{"formula": "intermediate in the aqueous cleavage of the Ga-O bond of Ga(OH)2(H2O)-OIn(OH)2(H2O) (a cluster model of an oxide of In, Ga, Zn or Sn, such as IGZO or ITO) by oxalic acid", "case": "3 further explicit waters, etchant at 1 mol/L, a path on which the metal first binds the new group; at this point: with the bond whole and a new group other than water on the metal", "xc": "ωB97M-V/SMD//B3LYP-D4", "WBI of the Ga–O bond to the leaving group": 0.43, "central Ga atomic charge (IAO) [e]": 1.32, "charge of the departing O atom in the intrinsic atomic orbital basis [e]": -0.83}